{"formula": "cubic Er6Mn23", "sg": "Fm-3m, no. 225", "xc": "DFT-r2SCAN", "shear modulus [GPa]": 62.9, "Young's modulus [GPa]": 145, "Poisson ratio": 0.15, "density [g/cm³]": 7.46, "hydrostatic bulk modulus [GPa]": 70.1, "universal anisotropy index": 0.01}